DFT results

[MACE-MPA-0 (machine-learned potential)] hexagonal MoNiP2 (P6_3/mmc, No. 194), (11-20) surface plane, 8.3 Å thick: surface energy = 1.67 J/m²
[rev-vdW-DF2] rhombohedral Sb2Se2Te (R3m, No. 160): calculated band gap = 0.31 eV